{"formula": "Si", "sg": "Fd-3m", "case": "under a constant hydrostatic tension of 2 GPa, in tension along [111], other stresses relaxed, stress and strain counted from the hydrostatic state", "xc": "r2SCAN", "distance between the Si-Si neighbours that the load stretches most (at 12.5% tensile strain) [Å]": 2.631, "distance between the Si-Si neighbours that the load stretches most (at 15% tensile strain) [Å]": 2.703, "distance between the Si-Si neighbours that the load stretches most (at 17.5% tensile strain) [Å]": 2.784, "distance between the Si-Si neighbours that the load stretches most (at 20% tensile strain) [Å]": 2.871}